Simulation summary

r²SCAN gives the (10-1) surface of NaSrCaSiO4F (P21/c) an E_surf of 0.8 J/m².

r²SCAN predicts that Ta2Se3(10-1) surface (No. 11) has an E_surf of 0.1 J/m².